{"compound": "AgK2Sb", "space_group": "#63", "system": "under uniaxial strain of -2.25% in the [100] direction", "method": "r2SCAN", "remark": "without LO-TO splitting", "highest-frequency Γ mode without LO–TO splitting [cm^-1]": 191}